compound & symmetry & system & theory & remark & result \\
\hline
CH3CHCH on Ru(0001) & - & - & RPBE//rev-vdW-DF2 & the same calculation in rev-vdW-DF2 missed its lab check & ΔE_form (ref. CH4(g) and H2(g)) 2.80 eV \\
thermal ALD of Al3Sc on Al/Sc-terminated Al3Sc(111) from Sc(Me-amd)Cp2, then Al(CH3)3, then H2 & - & doses: 10 Pa for 2 s then 100 Pa for 10 s then 100 Pa for 10 s, with 5 s purges, Me-amd: N,N'-dimethylacetamidinate & a mean-field microkinetic model on r2SCAN+rVV10//rev-vdW-DF2 (worse than guessing on published processes) & this model missed its lab check; the model has no sink for the precursor's carbon, so any that stays limits growth; saturation is unsure, as dense layers rebuild the surface; no growth of Al3Sc, with solid AlN favoured; that may be false, as this functional puts deposition too far uphill; not yet steady & net number of Al atoms deposited per unit area per cycle at 200 °C 0.12 atoms/nm²; net number of Sc atoms deposited per unit area per cycle at 200 °C 0.00 atoms/nm² \\
polar orthorhombic (Pca21) ZrO2 with Mg on 3.12% of the cation sites and compensating vacancies on 1.56% of the O sites & - & (001) film at +3% biaxial strain, one quasi-random Zr31MgO63 cell, uniform polarization reversal with the polar and spacer layers swapping roles & r2SCAN+rVV10 & not checked against measurements; the path passes a structure below both polar states & polarization switching barrier 9.3 meV per formula unit \\
ZrAl & Cmcm & Zr vacancy & r2SCAN meta-GGA & this method missed its lab check on diffusion in compounds; its lowest form is Al vacancy plus Al on Zr's site; uses lower magnetic states in which it wasn't relaxed & effective E_f of the defect in stoichiometric material at 300 °C 2.95 eV \\
antimony incorporated at one lattice site of the silicon plane that terminates the (112) surface of tetragonal WSi2 & - & - & rev-vdW-DF2 & this method missed its lab check on pure metals & substitution energy of Sb for Si (Sb referenced to gas-phase SbH3 minus 3/2 H2, Si to solid Si) -2.22 eV; ΔE_seg (this site minus the equivalent site at 4.4 Å depth) -2.75 eV \\
hafnium orthosilicate & #141 & complex of N at the O position and H at an interstitial site, charge -1, spin 1/2, about C1 symmetry, nucleus: O with 1 Si at 1.61 Å and 2 Hf at 2.18 to 2.19 Å, 2.19 Å from the atom with the most spin & HSE06 hybrid DFT & this charge is never the stable one & ¹⁷O HFC principal value Aii (lowest in magnitude) 4.90 MHz; ¹⁷O A-tensor eigenvalue of intermediate magnitude 8.92 MHz; principal component of A(¹⁷O) with the largest absolute value 9.36 MHz; core-polarisation term of the isotropic ¹⁷O HFCC 0.04 MHz \\
otherwise H-passivated 4H-SiC(0001) & - & reaction PH2* → PH* + H* (decomposition of an adsorbed fragment; the group's H moves to a surface Si atom that is two bonds from its site) at two neighbouring top atoms (Si-PH2 and bare Si), slab model with a 0.98 nm² lateral cell & transition-state theory on HSE06-D3(BJ)//r2SCAN+rVV10 & r2SCAN+rVV10 missed its lab check on barriers & log10[k(1100 °C)/s⁻¹] 11.6; log10[k(1350 °C)/s⁻¹] 11.7; log10[k(1600 °C)/s⁻¹] 11.9 \\
wurtzite ZnO in which Li replaces 8.33% of the cations and 4.17% of the O sites are left vacant for charge compensation & - & cell and ions relaxed to zero stress, single Zn44Li4O46 SQS cell & HSE06 hybrid DFT & not checked against measurements & lattice parameter a 3.254 Å; unit-cell parameter c 5.230 Å \\
Be/Si co-substituted wurtzite GaN with cation-site fractions of 12.5% Be and 12.5% Si & - & no applied stress, one SQS realization with cell contents Ga36Be6Si6N48, uniformly poled (one domain) & r2SCAN+rVV10 & this method missed its lab check & d33 1.9 pm/V; d31 -1.1 pm/V; d15 -2.4 pm/V; piezoelectric strain coefficient d33,f of a laterally clamped film, along c 1.36 pm/V \\
self-diffusion along the Σ9 (114) symmetric [1-10] tilt boundary of an fcc Al bicrystal & - & - & r2SCAN meta-GGA & this method missed its lab check & aluminum vacancy migration barrier in the [1-10] direction 0.31 eV; aluminum vacancy migration barrier in the [22-1] direction 0.73 eV; Em^SIA along [1-10] for Al 0.00 eV; Em^SIA along [22-1] for Al 2.46 eV \\
*BH3 + *Cl → *BH2 + *HCl on Ir(111) & - & - & optB88-vdW//rev-vdW-DF2 & the same calculation in rev-vdW-DF2 missed its lab check; only an estimate, as no saddle converged; the top lies below the separated reactants or products & activation energy relative to the separately adsorbed reactants 1.06 eV \\
otherwise hydrogen-terminated Si(001) 2x1 surface & - & reaction SiHCl3(g) → SiHCl2* + Cl* (dissociative adsorption) at neighbouring atoms of two dimers in one row (bare Si and bare Si), slab model with a 2.36 nm² lateral cell & transition-state theory on RPBE//r2SCAN+rVV10 & r2SCAN+rVV10 missed its lab check on barriers & log10 r (r in s⁻¹ per free site), from the gas phase at 1 Torr and 400 °C -3.1; log10 r (r in s⁻¹ per free site), from the gas phase at 1 Torr and 600 °C -2.0; log10 r (r in s⁻¹ per free site), from the gas phase at 1 Torr and 800 °C -1.2; log10 r (r in s⁻¹ per free site), from the gas phase at 1 Torr and 1000 °C -0.7 \\
the gas-phase reaction BH2(iBu) → BH + isobutane & - & - & transition-state theory on ωB97M(2)//PBE0-D3(BJ) & not checked against measurements & base-10 logarithm of the high-pressure limiting rate constant (in s⁻¹) at 200 °C -30.7; base-10 logarithm of the high-pressure limiting rate constant (in s⁻¹) at 300 °C -23.0; base-10 logarithm of the high-pressure limiting rate constant (in s⁻¹) at 400 °C -17.6 \\
c-Ge (Fd-3m) at a substitutional P doping level of 6.8×10²⁰ cm⁻³ (atomic fraction 1.56%) & - & periodically doped with neutral impurities, r2SCAN cell parameters from before doping, excluding SOC, CB edge read at the L point & TASK on r2SCAN geometries & not checked against measurements & ratio of free-electron concentration to dopant concentration 1 \\
host O atom near the interface of a-HfO2 on a-InGaZnO4 & - & 0.8 Å into the amorphous HfO2 from interface 1, total charge +1, reaction: O-H → H on another O, sought towards the channel's middle & r2SCAN meta-GGA & one path at one site in one model; not checked against measurements & activation barrier in the forward direction 0.19 eV \\
amorphous In-Ga oxide (In:Ga = 1:2) & - & O atom (bonded to 3 In and 1 Ga; 3.31 Å from the defect) at an O vacancy (charge +2; the missing O was bonded to 2 In and 1 Ga; nearest metals Ga at 2.1 Å, In at 2.4 Å, In at 2.7 Å, Ga at 3.0 Å and Ga at 3.4 Å) & HSE06 on r2SCAN geometries & such values missed their lab check; a learned potential made the glass & ¹⁷O quadrupolar coupling constant C_Q 3.23 MHz \\
the gas-phase dissociative ionization e⁻ + RhCp(C4H6) → Rh(C4H6) + Cp⁺ + 2 e⁻ & - & ligand: butadiene & r2SCAN-D4//ωB97X-D3(BJ) & not checked against measurements & thermodynamic threshold energy at 0 K 12.60 eV \\
copper dialuminide & #140 & vacancy-mediated Al self-diffusion jump, 2.85 Å hop along (0.18, 0.18, -0.5) in fractional coordinates & r2SCAN + a wind-force scattering model & this method missed its lab check & wind effective charge–resistivity product K for current along the hop direction (negative if the atom is pushed with the electrons) -92 uOhm cm; wind-force parameter K = Z*w ρ for c-axis current (negative when the electron wind pushes the atom along the electron flow) -94 uOhm cm; electromigration wind-force coefficient K, Z*_wind·ρ, current ⊥ c (negative when the force is along the electron flow) -87 uOhm cm \\
amorphous HfO2 with 6.7 OH per nm² & - & reaction O-H* + Hf(MeCp)2Me(OMe) → O-Hf(MeCp)2Me* + MeOH (Hf(MeCp)2Me(OMe) = methoxo(methyl)bis(methylcyclopentadienyl)hafnium) at a full inhibitor layer of trimethoxy(propyl)silane (bound by Si(nPr)(OMe)3 + H* → SiC5H13O2* + CH4O; 2.5 per nm²), less one molecule per cell,, 1.19 nm² cell, gas at 10 Pa & transition-state theory on ωB97M-V//r2SCAN+rVV10 & not checked against measurements; from a constrained structure, not a true saddle; one patch of a glass that a learned potential made; the products lie above the transition state; the separated products may be too high; with estimated vibrations & log10 of the net rate per site in s⁻¹ at 150 °C, for this reaction in the absence of competing ones -10.3; log10 of the net rate per site in s⁻¹ at 250 °C, for this reaction in the absence of competing ones -8.4; log10 of the net rate per site in s⁻¹ at 350 °C, for this reaction in the absence of competing ones -7.5 \\
antipolar o-HfO2 (Pbca) containing 3.12% Y and 3.12% Gd on a cation basis plus compensating V_O on 1.56% of the O sublattice & - & cell and ions relaxed to zero stress, single Hf30YGdO63 SQS cell & DFT-LDA & not checked against measurements & energy relative to the polar orthorhombic Pca2_1 phase -13.4 meV per formula unit \\
amorphous InGaZnO4 & - & O atom (bonded to 1 Ga and 2 Zn; to 1 In, 1 Ga and 2 Zn without the defect; 2.96 Å from the defect) at an O vacancy holding one H (charge +1; as H on metal; the missing O was bonded to 1 Ga and 2 Zn; nearest metals Ga at 1.7 Å, Zn at 2.2 Å, Zn at 2.3 Å, Ga at 3.2 Å and Ga at 3.4 Å) & LAK on r2SCAN geometries & such values missed their lab check; a learned potential made the glass; the sign means little, as η is near 1 & ¹⁷O quadrupolar coupling constant C_Q 3.39 MHz \\
glassy Y2Si2O7 & - & reaction Y-O + H2O → Y-OH + H-O of one molecule with one Y-O bond, one typical site: 2.31 Å bond, attacked Y with 7 O neighbors, leaving O with 1 Si and 2 Y neighbors, angles to the bond 87° and 127° & r2SCAN on r2SCAN+rVV10 geometries & not checked against measurements; a learned potential made the glass; other bonds change too; the search is unsure in glasses with a metal & pre-reaction complex (PRC) formation energy from the free gas molecule and the empty glass host 0.03 eV \\
acac loss from adsorbed AlH2(acac), giving AlH2* + acac*, on Cu(111) & - & acac: acetylacetonate & harmonic transition-state theory on r2SCAN+rVV10//rev-vdW-DF2 & the same calculation in rev-vdW-DF2 missed its lab check on barriers; only an estimate, as no saddle converged; further bonds break past the saddle & 200 °C forward rate constant, log10(k/s⁻¹) -7.2; 300 °C forward rate constant, log10(k/s⁻¹) -3.6; 400 °C forward rate constant, log10(k/s⁻¹) -1.1; log10 of the reverse rate constant in s⁻¹ at 300 °C, per site at unit coverages 11.4; common logarithm of the reaction probability per molecule striking the surface from the gas at 300 °C -4.8 \\
beta-silicon nitride & - & Pt at an interstitial site, charge -2, atom: Pt with 5 Si at 2.47 to 3.10 Å and 9 N at 2.65 to 2.97 Å, part of the defect & r2SCAN meta-GGA & - & ground-state Bader charge of Pt -1.30 e \\
dissociation of adsorbed SiClN(CH3)2 into adsorbed N(CH3)2 and SiCl on the Si-terminated CoSi2(111) surface & - & - & harmonic transition-state theory on r2SCAN+rVV10//rev-vdW-DF2 & the same calculation in rev-vdW-DF2 missed its lab check on barriers & 200 °C forward rate constant, log10(k/s⁻¹) 8.0; 300 °C forward rate constant, log10(k/s⁻¹) 8.9; 400 °C forward rate constant, log10(k/s⁻¹) 9.5; log10 of the reverse rate constant in s⁻¹ at 300 °C, per site at unit coverages 7.7 \\
aqueous [TiO(C2H3O2)2(H2O)2] complex & - & distorted pentagonal bipyramidal, singlet, ligand bound by 4 carboxyl O; ligand, in any protonation state: acetate & ωB97M-V/SMD//B3LYP-D4 with no outer waters & - & minimum Wiberg bond order between Ti and a carboxyl O of the ligand 0.36; Ti–O(ligand carboxyl) Wiberg bond order (max.) 0.37; Wiberg bond index between titanium and the oxo oxygen 1.98; lowest Ti–OH2 Wiberg bond index 0.16; highest WBI among the Ti–H2O bonds 0.31 \\
rock salt Al0.67Sc0.33N with compensating vacancies on 4.17% of the cation sites and compensating vacancies on 4.17% of the N sites & - & cell and ions relaxed to zero stress, single Al30Sc16N46 SQS cell & r2SCAN meta-GGA & - & lattice parameter a 4.232 Å \\
gas-phase dissociative ionization e⁻ + Ru(dmpd) → Ru⁺ + dmpd + 2 e⁻ & - & dmpd: 2,4-dimethylpentadienyl & r2SCAN-D4//ωB97X-D3(BJ) & not checked against measurements; an atom's spin-orbit lowering may be too small & thermodynamic threshold energy at 0 K 10.50 eV \\
amorphous SiO2 with 4.1 OH per nm² & - & reaction O-H* + Ru(PhEt)(Et-chd) → O-Ru(PhEt)(Et-chd·H)* (Ru(PhEt)(Et-chd) = (1-ethyl-1,4-cyclohexadiene)(ethylbenzene)ruthenium) at a full inhibitor layer of butylphosphonic acid (bound by BuPO3H2 + OH* → PC4H10O3* + H2O; 3.4 per nm²), less one molecule per cell,, 1.45 nm² cell, gas at 10 Pa & transition-state theory on HSE06-D3(BJ)//r2SCAN+rVV10 & not checked against measurements; a spectator ligand has slipped on or left its metal; an unconfirmed saddle; one patch of a glass that a learned potential made; the product can fall back, so it assumes a further step that takes 1 s; the slab has a lower form; with estimated vibrations & log10 of the net rate per site in s⁻¹ at 150 °C, for this reaction in the absence of competing ones -29.3; log10 of the net rate per site in s⁻¹ at 250 °C, for this reaction in the absence of competing ones -26.9; log10 of the net rate per site in s⁻¹ at 350 °C, for this reaction in the absence of competing ones -25.2 \\
thermal ALD of Rh on Rh(111) using Rh(Me-amd)(CO)2 and Si2H6 & - & doses: 10 Pa for 2 s then 100 Pa for 10 s, with 5 s purges, Me-amd: N,N'-dimethylacetamidinate & a mean-field microkinetic model on r2SCAN+rVV10//rev-vdW-DF2 (worse than guessing on published processes) & this model missed its lab check; the model has no sink for the precursor's carbon, so any that stays limits growth; the slab's lower magnetic state isn't used; no growth of Rh, with solid Rh3Si4 favoured; that may be false, as this functional puts deposition too far uphill; not yet steady & net number of Rh atoms deposited per unit area per cycle at 100 °C 0.0067 atoms/nm² \\
the reaction CH3CHC* → CH2CHC* + H* on Si-terminated PtSi(011) (axes b < a < c) & - & - & harmonic transition-state theory on rev-vdW-DF2 & this method missed its lab check on barriers & log10 of the reverse rate constant in s⁻¹ at 300 °C, per site at unit coverages 2.4 \\
SiO adsorbed on Mo(110) precovered with 10.7 O per nm² & - & 1.12 nm² cell & rev-vdW-DF2 & the layer has a lower arrangement that the search missed & minimum adsorbate–surface O–Mo distance 2.09 Å; minimum adsorbate–surface Si–Mo distance 2.65 Å; oxygen–silicon bond length in the adsorbate 1.75 Å \\